Within transition-state theory on r2SCAN on r2SCAN+rVV10 geometries, one Ar atom in low-density a-SiO2 (remark: not checked against measurements; the glass is a bond-switching model; uncertain by an order of magnitude or more; a real film may be far more permeable; in some cells the top is approximate, as no saddle converged) is found to have a log10 of the permeability in mol/(m s Pa) (dilute gas, 25 °C, median over 5 cells) of -17.3, a log10 of the permeability in mol/(m s Pa) (dilute gas, 200 °C, median over 5 cells) of -16.0, a log10 of the permeability in mol/(m s Pa) (dilute gas, 400 °C, median over 5 cells) of -15.3 and a log10 of the permeability in mol/(m s Pa) (dilute gas, 900 °C, median over 5 cells) of -14.5.